Calculated properties

- Pd2As on 3C-SiC(001): r²SCAN with HSE06 band edges (remark: this method failed its lab check) Schottky barrier Φ_n 0.80 eV, Schottky barrier Φ_p 1.42 eV
- In2AsP (001)–TiCu2Al interface: r²SCAN with HSE06 band edges (remark: this method failed its lab check) Schottky barrier Φ_n -0.18 eV, Schottky barrier Φ_p 0.93 eV
- IrGe on Si(001): r²SCAN with HSE06 band edges Schottky barrier Φ_n 0.82 eV, Schottky barrier Φ_p 0.30 eV
- rutile-structured SnO2 (110)/Zr (0001) interface: r²SCAN+rVV10 with HSE06 band edges Schottky barrier Φ_n -0.83 eV
- single-layer GaTe in contact with Mo (110): r²SCAN+rVV10 with HSE06 band edges (remark: this method failed a lab check: a barrier's change between two contacts, against spectra) Schottky barrier Φ_n 0.66 eV, Schottky barrier Φ_p 1.463 eV
- amorphous BaSiO3/Si stack: r²SCAN with hybrid band edges (remark: a learned potential made the glass; this method failed its lab check) conduction-band offset ΔE_c (insulator relative to the semiconductor) 1.823 eV, valence-band offset ΔE_v (barrier for holes) 3.963 eV
- film of rhombohedral Bi (01-12) on 4H SiC (11-20): r²SCAN+rVV10 with HSE06 band edges (remark: this method failed a lab check: a barrier's change between two metals on one substrate) Schottky barrier Φ_n 1.61 eV, Schottky barrier Φ_p 1.53 eV
- film of tetragonal TiGa3 (001) on rhombohedral NaHF2 (01-12): r²SCAN+rVV10 with HSE06 band edges (remark: this method failed a lab check: a barrier's change between two metals on one substrate) Schottky barrier Φ_n 1.44 eV, Schottky barrier Φ_p 7.97 eV
- amorphous LuNbO4/4H-SiC stack: r²SCAN with hybrid band edges (remark: a learned potential made the glass; this method failed a lab check: barrier for electrons) conduction-band offset ΔE_c (insulator relative to the semiconductor) -0.148 eV
- film of cubic NiSi2 (110) on orthorhombic SiS2 (010): r²SCAN+rVV10 with HSE06 band edges (remark: this method failed a lab check: a barrier's change between two metals on one substrate) Schottky barrier Φ_n 1.39 eV, Schottky barrier Φ_p 2.49 eV
- P-3m1 Co2AlSi2(01-11) on Cm ScAl3N4(010) [wurtzite (11-20)]: r²SCAN+rVV10 with HSE06 band edges (remark: this method failed a lab check: a barrier's change between two metals on one substrate) Schottky barrier Φ_n 2.11 eV, Schottky barrier Φ_p 2.93 eV
- Ge (110)–BeAu interface: r²SCAN with HSE06 band edges (remark: this method failed its lab check) Schottky barrier Φ_n 0.66 eV, Schottky barrier Φ_p -0.01 eV
- tungsten substitution for nickel at the NiSi(100)/Si(111) interface, 1.3·10¹⁴ at./cm²: hybrid DFT (HSE06) (remark: an idealized interface; the same calculation in r2SCAN failed its lab check) n-type Schottky barrier height 0.44 eV, hole barrier height 0.71 eV
- ZrO2 (001) (baddeleyite type)/Ga (010) interface: r²SCAN+rVV10 with HSE06 band edges Schottky barrier Φ_n 0.96 eV
- C49-TiSi2(010) contact to Si0.5Ge0.5(001) with interstitial H at the interface, 1.62·10¹⁴ at./cm²: DFT (r2SCAN) (remark: an idealized interface; this method failed its lab check) n-type Schottky barrier height 0.40 eV, hole barrier height 0.19 eV
- TiNi2Ga on AlGaN2(0001): r²SCAN with HSE06 band edges (remark: this method failed its lab check) Schottky barrier Φ_n 1.66 eV, Schottky barrier Φ_p 2.52 eV